First-principles data

crystal, space group, system, theory, directionally averaged hole effective mass (harmonic mean) [m_e], strain energy E_s [meV atom⁻¹], average of the two in-plane principal stresses (tension taken as positive) [GPa]
W3MoS8, Imm2, +1% biaxial strain in the (010) plane, PBE+D3(BJ), 0.625, 2.975, 2.869